DFT results

WN (Fm-3m, #225) / TPSS (remark: doubtful: it includes the strain energy of another functional's geometry) / total energy with respect to the I4/mmm structure: 321.0 meV per atom
PbOsPAs (P3m1) / WC / density of states N(E) averaged over approximately E_F ± 0.2 eV: 0.628 states/eV per atom / mean Fermi speed: 4.651 10⁵ m/s
ScAlN2 (P4/mmm, #123) / rSCAN / V/N: 10.0 Å3/atom
AlPO4 (I-4, #82), -1.2% uniaxial strain along [110] / AM05 / lowest zone-center optical phonon frequency (negative if imaginary): 138.7 cm-1